First-principles data

At the rev-vdW-DF2 level, the reaction CH3CNHCH2* → CH3CNHCH* + H* on Rh(111) shows a length of the breaking C-H bond in the transition state of 1.51 Å, an absolute value of the transition-state imaginary frequency, frozen slab of 765 1/cm, a net QTAIM charge on the adsorbate in the transition state of -0.02 e and a ΔE_ZPE‡ for the forward reaction of -0.13 eV. According to rev-vdW-DF2, the surface reaction C₂H₅(ads) → CH₃CH(ads) + H(ads) on ScSi(010) with mixed Sc/Si termination (c < a < b) has a length of the breaking C-H bond in the transition state of 1.85 Å, an absolute value of the transition-state imaginary frequency, frozen slab of 884 1/cm, a net QTAIM charge on the adsorbate in the transition state of -1.21 e and a ΔE_ZPE‡ for the forward reaction of -0.23 eV.